Calculated properties

r²SCAN predicts that a (100)-oriented BaRhPdSb<sub>2</sub> surface (P4/nmm) (7.0 Å thick film) has a calculated VBM–CBM gap of 0.00 eV.
HSE06@PBE gives the (010) surface of Ga4AlAs5 (Cm) (6.0 Å film) a calculated VBM–CBM gap of 0.94 eV. In experiments on Al0.2Ga0.8As (alloy, F-43m), the band gap is 1.76 eV (film, low temperature, -400 mV bias, photocurrent onset).
MACE-MPA-0 (machine-learned potential) predicts that Hf<sub>2</sub>MoO<sub>6</sub> (C2/m) has a bulk modulus of 204 GPa.
PBEsol predicts that ordered Cs<sub>0.5</sub>K<sub>0.5</sub>S (P-62m) has an enthalpy of mixing ΔH<sub>mix</sub> from the P-62m end members KS and CsS of 10.83 meV/atom.
r²SCAN predicts that the Pt<sub>Ta</sub> defect in A15 Ta<sub>3</sub>Au (substitution level 1/24) has a unit-cell edge length a of 5.200 Å, a mean dopant–neighbour distance over the 14 closest atoms of 3.015 Å and a per-atom volume change ΔV/V<sub>0</sub> of -0.610 %.
HSE12s+SOC gives a (100)-oriented TiRh<sub>2</sub>Si surface (I4/mmm) (7.8 Å thick film) a work function φ of 4.16 eV.
PBEsol gives a (010)-oriented ScSbTe surface (Pnma) (8.1 Å thick film) a work function φ of 4.54 eV.
rMS-RPBEl predicts that Rb<sub>2</sub>PbSnGeSe<sub>4</sub> (Cm) (remark: doubtful: it includes the strain energy of another functional's geometry) has an enthalpy of mixing ΔH<sub>mix</sub> from the C2/m end members Rb<sub>2</sub>PbSn<sub>2</sub>Se<sub>4</sub> and Rb<sub>2</sub>PbGe<sub>2</sub>Se<sub>4</sub> of -4.093 meV/atom.
r²SCAN predicts that the (010) surface of Hf2Nb2CN2 (Imm2) (4.5 Å film) has a surface energy γ of 1.85 J m-2.
PET-OMat-S (machine-learned potential) gives a (110)-oriented Hf<sub>2</sub>ZrNi surface (P4/mmm) (11.2 Å thick film) a surface energy γ of 1.45 J m-2.
optB88-vdW gives Ca<sub>2</sub>AgInSe<sub>4</sub> (I-42m) a formation energy from the elements of -1.13 eV atom⁻¹.
r2SCAN+rVV10 predicts that the neutral V<sub>S</sub> defect (site 3 of 6) in Mg<sub>3</sub>Cd<sub>2</sub>HgS<sub>6</sub> (Cm) (periodic cell with 36 atoms) has a calculated max. energy gap near E<sub>F</sub> of 1.926 eV and a calculated energy of the lowest unoccupied state relative to the highest occupied state of 1.926 eV.
PBEsol predicts that MnFeGa (I4mm) (remark: doubtful) has a unit-cell edge length a of 2.596 Å and a lattice parameter c of 10.04 Å.
r²SCAN gives In3Ga3As4Sb2 (Pm) a unit-cell edge length a of 7.407 Å, a lattice parameter b of 4.266 Å and a lattice parameter c of 10.50 Å.
r2SCAN+rVV10 predicts that a (10-10)-oriented AuNiBi<sub>2</sub> surface (P-3m1) (7.5 Å thick film) has a work function φ of 4.39 eV.
OFR2 gives ordered Sn<sub>0.5</sub>Si<sub>0.375</sub>Ge<sub>0.125</sub> (P3m1) (remark: doubtful: it includes the strain energy of another functional's geometry) a formation energy from the elements of 0.09 eV atom⁻¹.
r²SCAN predicts that LaNiGa<sub>3</sub> (I-4m2) has a mean atomic volume of 18.6 Å³/atom.
HSE06 gives the Sn<sub>As</sub> defect (site 4 of 4) in In<sub>6</sub>AlP<sub>3</sub>As<sub>4</sub> (Cm) (substitution level 1/12) an energy of substitution of 0.51 eV.
PET-OMat-S (machine-learned potential) predicts that the neutral V<sub>Cu</sub> defect (7-fold site) in AgCu<sub>8</sub>Se<sub>6</sub> (R-3) (relative to the pure elements, supercell of 30 atoms) has a formation energy of 0.09 eV.
HISS gives a (10-10)-oriented BaMnP<sub>2</sub>Se<sub>8</sub> surface (P-3) (10.5 Å thick film) a calculated VBM–CBM gap of 0.68 eV.
LDA predicts that a free-standing 2D crystal of ordered ZrS<sub>1.75</sub>Se<sub>0.25</sub> (Cm) (3-layer slab) has a directionally averaged hole effective mass (harmonic mean) of 0.233 m0.
PBEsol+SOC predicts that Ga2V2O7 (C2/m) has a total magnetic moment per atom of 0.18 Bohr magnetons per atom.
PBEsol predicts that WIrO4 (Cmmm) has an average DOS within approximately ±0.2 eV of the Fermi level of 0.267 states/eV per atom.
PBEsol gives Hf2CoAu (P21/m) an average DOS within approximately ±0.2 eV of the Fermi level of 0.574 states/eV per atom, a shear modulus (VRH average) of 44.93 GPa, an isotropic Young's modulus in the Voigt–Reuss–Hill (VRH) scheme of 123.1 GPa, a Poisson's ratio ν<sub>H</sub> in the Hill approximation of 0.370, a longitudinal sound velocity v<sub>l</sub> (polycrystalline) of 3.862 km s⁻¹ and a transverse sound velocity v<sub>t</sub> of the polycrystalline aggregate of 1.755 km s⁻¹.